Computed values

TlCsClBr (P4mm) / GGA-PBE / E_f -1.47 eV per atom
(001) α-cristobalite silicon dioxide surface (P43212), 8.8 Å thick / HSE06@PBE / electron affinity χ 3.88 eV [measured: SiO2 (amorphous): electron affinity = 0.9 eV (298 K)]
NbMoSSe3 (P3m1), neutral S vacancy, 24-atom cell / optB88-vdW (remark: doubtful: the average over energy may be far from the value at the Fermi level itself, and can even change the other way) / average DOS within approximately ±0.4 eV of the Fermi level 0.520 states/eV per atom
(11-20) In3AgNi surface (P3m1), 9.3 Å thick / r2SCAN+rVV10 (remark: doubtful) / average DOS within approximately ±0.2 eV of the Fermi level 0.437 states/eV per atom
open-framework silicon (Si24) (Cmcm), (001)-oriented surface, 6.4-Å-thick slab passivated with hydrogen / GGA-PBE / valence band maximum below the vacuum level 4.55 eV
NiAs2O6 (P-31m) / GGA-PBE / mean atomic volume 10.1 A^3/atom
(010) VTiSi4 surface (Amm2), 6.9 Å thick / rVV10 (remark: doubtful: it includes the strain energy of another functional's geometry) / surface formation energy 1.81 J/m^2
(010) AlMn2Y2Sb surface (Amm2), 7.9 Å thick / GGA-PBEsol / net magnetization 0.83 μ_B/atom
Al4PAs3 (Pmm2) / GW (G0W0@PBEsol) / calculated VBM–CBM gap 1.90 eV
monoclinic LaTaO4 (P21/c), neutral O vacancy (site 4 of 4), 24-atom cell / GGA-PBE / average displacement of first-nearest-neighbor atoms away from the defect site 0.023 Å / largest displacement of a host atom 0.163 Å
MoTaN2 (P-3m1) / vdW-DF / average DOS within approximately ±0.2 eV of the Fermi level 0.404 states/eV per atom / ⟨v_F⟩ 5.978 10⁵ m/s
Al7CuLa2 (P4mm), iron substitutional on copper (Fe_Cu), sublattice concentration 1/4 / r²SCAN / average DOS within approximately ±0.4 eV of the Fermi level 0.346 states/eV per atom